First-principles data

Crystal	Space group	Case	Theory	Remark	Result
tr3-CaSi2	-	ε_biax = +2.4% in the (0001) plane, all other strains zero	PBEsol	-	mean nearest-neighbor separation 2.662 Å; minimum first-shell distance around Si 2.448 Å; distance from Si to its farthest first-shell neighbor 2.448 Å
Ti2SiGe	Pmma, #51	ε_biax = +4.5% in the (100) plane, all other strains zero	PBEsol	-	mean nearest-neighbor separation 2.647 Å; minimum first-shell distance around Ge 2.648 Å; distance from Ge to its farthest first-shell neighbor 2.650 Å
VSeTe	P-6m2, #187	constrained to the MoSeTe lattice	rev-vdW-DF2	-	mean nearest-neighbor separation 2.602 Å; average of the 6 shortest interatomic distances from the V site 2.602 Å
ruthenium vanadium oxide RuVO4	Cmmm, #65	ε_biax = +3% in the (001) plane, all other strains zero	PBEsol	-	mean nearest-neighbor separation 1.942 Å; minimum first-shell distance around V 1.915 Å; distance from V to its farthest first-shell neighbor 1.951 Å
Au3Ga3Se4Te2	-	nanosheet	PBE	-	mean nearest-neighbor separation 2.512 Å; thickness between the outermost atoms 6.190 Å; cell length a 3.966 Å; lattice parameter b 20.98 Å; average of the 4 shortest interatomic distances from the Au site 2.844 Å
SnSeO5	Pnma	on the lattice of SnSO5	PBE	-	mean nearest-neighbor separation 1.716 Å; average of the 4 shortest interatomic distances from the Se site 1.653 Å
lithium bromide LiBr	-	nanosheet, biaxial in-plane strain ε = +3.2%	PBEsol	-	mean nearest-neighbor separation 2.582 Å; thickness between the outermost atoms 2.998 Å; minimum first-shell distance around Li 2.582 Å; distance from Li to its farthest first-shell neighbor 2.584 Å
sodium nickel oxide NaNiO2	P2_1/c, #14	ε_biax = +3% in the (001) plane, all other strains zero	PBEsol	-	mean nearest-neighbor separation 2.014 Å; minimum first-shell distance around Na 2.315 Å; distance from Na to its farthest first-shell neighbor 2.519 Å
Cu2ZnSnS4	I-42m	+2.4% biaxial strain in the (100) plane, other dimensions held	PBE	-	mean nearest-neighbor separation 2.381 Å; minimum first-shell distance around Cu 2.355 Å; distance from Cu to its farthest first-shell neighbor 2.357 Å
LiBaLuTeO6	F-43m, #216	constrained to the LiBaPrTeO6 lattice	PBE	-	mean nearest-neighbor separation 2.134 Å; average of the 12 shortest interatomic distances from the Lu site 2.841 Å
SbInSe2Te	-	nanosheet, biaxial in-plane strain ε = +2%	PBEsol	-	mean nearest-neighbor separation 2.853 Å; thickness between the outermost atoms 6.464 Å; minimum first-shell distance around Sb 2.809 Å; distance from Sb to its farthest first-shell neighbor 2.993 Å
barium strontium titanium oxide BaSrTi2O6	Fm-3m, #225	shear strain of +3.38% between the [001] and [110] directions	PBE	-	mean nearest-neighbor separation 2.153 Å; minimum first-shell distance around O 1.994 Å; distance from O to its farthest first-shell neighbor 1.995 Å
In3GaSe3S	P3m1, #156	ε_biax = +3% in the (0001) plane, all other strains zero	PBE+D3(BJ)	-	mean nearest-neighbor separation 2.615 Å; minimum first-shell distance around S 2.571 Å; distance from S to its farthest first-shell neighbor 2.571 Å
GdPtHgMg	F-43m	on the lattice of GdPtHgCd	PBE	-	mean nearest-neighbor separation 3.051 Å; average of the 8 shortest interatomic distances from the Mg site 3.051 Å
Sn2SSe	Amm2, #38	constrained to the Pb2SSe lattice	rVV10	-	mean nearest-neighbor separation 2.684 Å; average of the 5 shortest interatomic distances from the Sn site 3.003 Å
Ga6AsSb5	Cm, #8	shear strain of +0.75% between the [001] and [010] directions	r2SCAN	-	mean nearest-neighbor separation 2.589 Å; minimum first-shell distance around As 2.489 Å; distance from As to its farthest first-shell neighbor 2.543 Å
sodium manganese phosphide NaMnP	P4/nmm, #129	ε_biax = -1.5% in the (100) plane, all other strains zero	PBEsol	-	mean nearest-neighbor separation 2.456 Å; minimum first-shell distance around Na 2.850 Å; distance from Na to its farthest first-shell neighbor 3.255 Å
Si5C7	Cm, #8	ε_biax = +1% in the (010) plane, all other strains zero	r2SCAN	-	mean nearest-neighbor separation 1.713 Å; minimum first-shell distance around Si 1.785 Å; distance from Si to its farthest first-shell neighbor 2.769 Å
NbWS2Se2	-	nanosheet, biaxial in-plane strain ε = +0.75%	PBEsol	-	mean nearest-neighbor separation 2.466 Å; thickness between the outermost atoms 3.354 Å; minimum first-shell distance around Se 2.543 Å; distance from Se to its farthest first-shell neighbor 2.568 Å
InGaPSb	P3m1, #156	shear strain of +4.5% between the [1-100] and [11-20] directions	PBEsol	-	mean nearest-neighbor separation 2.537 Å; minimum first-shell distance around Ga 2.476 Å; distance from Ga to its farthest first-shell neighbor 2.658 Å
lead zirconium hafnium oxide Pb3ZrHf2O9	Pm, #6	constrained to the Pb3ZrTi2O9 lattice	PBE	-	mean nearest-neighbor separation 2.095 Å; average of the 5 shortest interatomic distances from the Hf site 2.017 Å
Cs2Al2Br3Cl3	Fmm2, #42	constrained to the Cs2Tl2Br3Cl3 lattice	PBEsol	doubtful: a control may not isolate what it is meant to, or may not be quite as described	mean nearest-neighbor separation 2.665 Å
Hf5C2N3	R-3m	-4.5% biaxial strain in the (0001) plane, other dimensions held	PBE	-	mean nearest-neighbor separation 2.212 Å; minimum first-shell distance around N 2.202 Å; distance from N to its farthest first-shell neighbor 2.249 Å
chalcostibite CuSbS2	-	ε_biax = +1.6% in the (001) plane, all other strains zero	PBE	-	mean nearest-neighbor separation 2.366 Å; minimum first-shell distance around S 2.316 Å; distance from S to its farthest first-shell neighbor 2.634 Å